Calculations on Hf$_{2}$ZrTiO$_{8}$ [#38] with GW (G0W0@PBEsol) yield a calculated direct band gap of 4.636 eV.

With PBE, we obtain for MnFeCo$_{6}$ [#123] (at 3 GPa) a calculated VBM–CBM gap of 0.0 eV.